First-principles data

Crystal & Space group & Method & Result \\
\hline
Rb₂NiAuBr₆ (rubidium nickel gold bromide) & I4/mmm & DFT-HSE06 & calculated band-gap energy 0.98 eV \\
GaTa₂V₂Se₈ (gallium tantalum vanadium selenide) & Imm2 & DFT-r2SCAN & average atomic basin volume of gallium from Bader analysis 15.1 Å^3; average atomic basin volume of tantalum from Bader analysis 14.0 Å^3; average atomic basin volume of vanadium from Bader analysis 11.0 Å^3; average atomic basin volume of selenium from Bader analysis 27.4 Å^3 \\
K2U2TiSe6 & C2/m & r2SCAN+rVV10 & number of electrons in occupied 3p states per K atom 6.0; occupied K 3p band centre relative to EF -14.78 eV; number of electrons in occupied 6d states per U atom 2.3; number of electrons in occupied 5f states per U atom 2.9; occupied U 5f band centre relative to EF -0.93 eV; number of electrons in occupied 3d states per Ti atom 2.6 \\
BaPd₂Si₂ (barium palladium silicide) & C2/c & DFT-r2SCAN & ρλ product along the least favorable axis 33.3 ×10⁻¹⁶ Ω m² \\
IrWTe4 & Cm & r2SCAN+rVV10 & second-order elastic constant C11 37.1 GPa; second-order elastic constant C12 17.2 GPa; second-order elastic constant C13 16.0 GPa; second-order elastic constant C22 111 GPa; second-order elastic constant C23 39.9 GPa; second-order elastic constant C33 126 GPa \\
SrZnS₂ (strontium zinc sulfide) & Pnma & DFT-r2SCAN & average atomic basin volume of strontium from Bader analysis 19.3 Å^3; average atomic basin volume of zinc from Bader analysis 13.8 Å^3; average atomic basin volume of sulfur from Bader analysis 30.9 Å^3 \\
Hf4PSe5 & C2/m & DFT-r2SCAN & Re εr at 633 nm wavelength 9.8; absorptive part ε2 of the complex permittivity for 633 nm light 17 \\
AgMgF₆ (silver magnesium fluoride) & P1̄ & DFT-r2SCAN & average atomic basin volume of silver from Bader analysis 10.9 Å^3; average atomic basin volume of magnesium from Bader analysis 4.6 Å^3; average atomic basin volume of fluorine from Bader analysis 13.9 Å^3 \\
CuC₁₀N₂H₆I₄Cl₂ & P1̄ & r2SCAN+rVV10 & second-order elastic constant C44 7.9 GPa; second-order elastic constant C55 7.4 GPa; second-order elastic constant C66 6.5 GPa; second-order elastic constant C14 0.1 GPa; second-order elastic constant C15 -6.8 GPa; second-order elastic constant C16 -2.8 GPa \\
K₄OSe & P2₁/c & r2SCAN + SOC & valence-band spin splitting 0.00 meV; linear-in-k valence-band spin-splitting parameter 0.00 eV Å; spin splitting ΔCB 0.00 meV; spin-splitting strength α in the conduction band 0.00 eV Å \\
Rb2InAlSe4 & Fddd & r2SCAN+rVV10 & cell volume per atom 32.8 Å^3/atom \\
Rb₂K₆Au₂O (rubidium potassium gold oxide) & P3̄1m & DFT-r2SCAN & ħω_p (intraband, unscreened) 1.99 eV; unscreened plasma energy (minimum over polarisation directions) 1.24 eV; lowest plasmon energy ħω_pl 2.03 eV; energy width of the transparent range above the plasmon 0.16 eV; localized surface plasmon resonance quality factor −ε1/ε2 at 633 nm 0.95; solar absorptance of an opaque sample 57 % \\
ScHf2ZrP4 & P2/m & DFT-r2SCAN & absorption cross section per unit volume of a small sphere in water from 400 to 700 nm 18 μm²/μm³; absorption cross section per unit volume of a small sphere in water from 700 to 1350 nm 12 μm²/μm³ \\
MgO₄Te & Pbcn & r2SCAN + SOC & valence-band spin splitting 0.00 meV; linear-in-k valence-band spin-splitting parameter 0.00 eV Å; spin splitting ΔCB 0.00 meV; spin-splitting strength α in the conduction band 0.00 eV Å \\
K2B12H12 & Fm-3 & DFT-r2SCAN & average atomic basin volume of potassium from Bader analysis 21.4 Å^3; average atomic basin volume of boron from Bader analysis 6.7 Å^3; average atomic basin volume of hydrogen from Bader analysis 11.4 Å^3 \\
YZrZn₂ intermetallic & P4/mmm & DFT-r2SCAN & Y–Zn nearest-neighbor distance 2.98 Å; Zr–Zn nearest-neighbor distance 2.98 Å \\
YScPtZn intermetallic & F4̄3m & DFT-r2SCAN & CIELAB lightness L* 69; colour parameter a* 11; CIE b* 21; C* 24 \\
CaCu₂Zn intermetallic & P6₃/mmc & DFT-r2SCAN & ⟨q_Bader⟩(Ca) 1.39 e; ⟨q_Bader⟩(Cu) -0.60 e; ⟨q_Bader⟩(Zn) -0.19 e \\
BrCa₂Cl₃ & R3̄m & r2SCAN+rVV10 & magnitude of e²qQ/h at the Cl site 3.93 MHz; maximum chlorine nuclear quadrupole resonance (NQR) frequency 1.98 MHz \\
HfAlB₄ (hafnium aluminum boride) & Immm & DFT-r2SCAN & absorption cross section per unit volume of a small sphere in water from 400 to 700 nm 14 μm²/μm³; absorption cross section per unit volume of a small sphere in water from 700 to 1350 nm 7.0 μm²/μm³ \\
KLiNpBr₅ (potassium lithium neptunium bromide) & C2/c & r2SCAN+rVV10 shifted to the HSE06 gap & refractive index at 589 nm for light polarized nearly perpendicular to the ab plane 1.73; refractive index for 589 nm light polarised parallel to the b-axis 1.75; n(589 nm) at 7° from the a axis 1.76 \\
Rb₃TlS₃ (rubidium thallium sulfide) & C2/m & DFT-HSE06 & calculated band-gap energy 2.86 eV \\
Y₆Zn₅Ge (yttrium zinc germanide) & Cmmm & DFT-r2SCAN & second-order elastic constant C11 124 GPa; second-order elastic constant C12 33.1 GPa; second-order elastic constant C13 52.7 GPa; second-order elastic constant C22 120 GPa; second-order elastic constant C23 45.5 GPa; second-order elastic constant C33 107 GPa \\
Ca2Ag4ZnGa3 & P-4m2 & DFT-r2SCAN & ⟨q_Bader⟩(Ca) 1.43 e; ⟨q_Bader⟩(Ag) -0.66 e; ⟨q_Bader⟩(Zn) 0.08 e; ⟨q_Bader⟩(Ga) -0.10 e \\
CaAg2Ga2 & I4/mmm & DFT-r2SCAN & interband ε2 at 0.5 eV 58; interband ε2 at 0.75 eV 22; interband ε2 at 1 eV 20; interband ε2 at 1.25 eV 20; interband ε2 at 1.5 eV 13; interband ε2 at 2 eV 11 \\
Sr₂MgPt₂Al intermetallic & Ibam & DFT-r2SCAN & calculated band-gap energy 0.00 eV \\
YScGa & P-62m & DFT-r2SCAN & incompressibility 69 GPa \\
ClF₅TcTl₂ & I4mm & DFT-r2SCAN & net magnetization 0.00 Bohr magnetons per atom \\
Hf₃Pt₁₂Ga intermetallic & P4/mmm & DFT-r2SCAN & cell volume per atom 15.8 Å^3/atom \\
FeGeMgO₄ & Imma & r2SCAN+U & incompressibility 181 GPa \\
La₆WO₁₂ (lanthanum tungsten oxide) & R3̄ & DFT-r2SCAN & average electron effective mass 11.00 m₀ \\
YbCr₄Al₈ intermetallic & I4/mmm & DFT-r2SCAN & number of electrons in occupied 3p states per Al atom 2.2; occupied Al 3p band centre relative to EF -3.49 eV \\